Calculated properties

Compound, Space group, Functional, Result
KNaThF6, P-3, r2SCAN, electron density-of-states effective mass 9.3 m_0; effective density of states at the conduction band edge at 300 K 7.1e+20 cm^-3; energy separation to the next conduction band 0.10 eV; hole mass 14 m_0; density of states effective mass of holes 22 m_0; valence-band effective DOS at 300 K 2.6e+21 cm^-3
ScHfGe, "P4/nmm, no. 129", r2SCAN, 3d-projected local density of states at the Fermi level per eV per scandium atom 0.60; 5d-projected local density of states at the Fermi level per eV per hafnium atom 0.78; 4s-projected local density of states at the Fermi level per eV per germanium atom 0.007; 4p-projected local density of states at the Fermi level per eV per germanium atom 0.14
C₁₂H₁₂N₂O₄, "P1̄, no. 2", r2SCAN+rVV10, stiffness coefficient c45 5.8 GPa; stiffness coefficient c46 1.0 GPa; stiffness coefficient c56 0.8 GPa
TaNi4Ga, C2/m, r2SCAN, number of electrons in occupied 5d states per Ta atom 4.2; centroid of the occupied Ta 5d PDOS (EF = 0) -3.17 eV; number of electrons in occupied 3d states per Ni atom 8.8; centroid of the occupied Ni 3d PDOS (EF = 0) -2.03 eV; number of electrons in occupied 4s states per Ga atom 1.2; centroid of the occupied Ga 4s PDOS (EF = 0) -7.88 eV